Simulation summary

[LAK on r²SCAN geometries] a-InGaZnO4 at a low density of 5.24 g/cm³, O atom (bonded to 1 In, 1 Ga and 2 Zn; 2.89 Å from the defect) at interstitial H (charge -1; as H on metal; nearest metals Zn at 1.7 Å, Zn at 1.8 Å, Zn at 2.9 Å, In at 3.0 Å and Ga at 3.6 Å) (remark: such values missed their lab check; a learned potential made the glass; usually not the lowest form at this charge; includes a lasting rearrangement of the glass): ¹⁷O QCC (C_Q) = -1.77 MHz
[HSE06 on r²SCAN geometries] non-crystalline In–Ga–Zn oxide with [In]:[Ga]:[Zn] = 2:2:1, O atom (bonded to 3 In; 3.07 Å from the defect) at interstitial H (charge -1; as a hydroxyl; nearest metals Ga at 2.7 Å, Zn at 2.7 Å, In at 2.9 Å, In at 2.9 Å and In at 3.1 Å) (remark: such values missed their lab check; a learned potential made the glass; metals trap two of the electrons, and in HSE06 such forms are almost never as stable as charge +1): ¹⁷O QCC (C_Q) = 4.18 MHz